Computed values

Cd3N2 (space group R-3c) / TPSS (remark: doubtful: it includes the strain energy of another functional's geometry) / E_form: 0.55 eV per atom [lab value: Cd3N2 (Ia-3): formation enthalpy 162 kJ/mol, or 0.336 eV/atom (298 K)]
PbGe5 (space group P-4m2) / PET-OMAD-S (machine-learned potential) / E_form: 0.12 eV per atom
CsInH4 (space group F-43m) / PET-OMAD-S (machine-learned potential) / E_form: -0.07 eV per atom
Zr2Cu2GeSiP2 (space group P-4m2) / DFT-HSE06 (remark: doubtful: it includes the strain energy of another functional's geometry) / E_form: -0.80 eV per atom
Mo4Al3 (space group P6/mmm) / TM / E_form: -0.14 eV per atom
TiNbSnC (space group P-6m2) / PET-OMat-S (machine-learned potential) / E_form: -0.63 eV per atom
PtPd5As (space group P4/mmm) / SevenNet-0 (machine-learned potential) / E_form: -0.20 eV per atom
Sc2InN3 (space group Cmcm) / DFT (LDA) (remark: doubtful: it includes the strain energy of another functional's geometry) / E_form: -1.50 eV per atom